Formula  System  Method  Result
transition state of the gas-phase ligand exchange NbH3Cp2 + AlCl3 → NbH2Cp2Cl + AlHCl2  via the spin-singlet route  ωB97X-D3(BJ)  r(Nb–H) for the bond being broken 2.37 Å; Mayer bond order of the breaking Nb–H bond 0.28; r(Al–Cl) for the bond being broken 2.16 Å; Mayer bond order of the breaking Al–Cl bond 0.92; length of the developing niobium–chlorine bond 3.23 Å; Mayer bond order of the forming Nb-Cl bond 0.25
gas-phase protolysis NbH3Cp2 + CH3OH → NbH2(CH3O)Cp2 + H2  -  ωB97X-D3(BJ)  bond length r(Nb–H) (reactant 1, reacting bond) 1.74 Å; Mayer bond order of the first reactant's reacting niobium–hydrogen bond 0.85; Hirshfeld stockholder charge of the first reactant's niobium atom 0.41 e; reacting H-O bond distance in reactant 2 0.96 Å; Mayer bond order (MBO) of the reactive H–O bond in the second reactant 0.98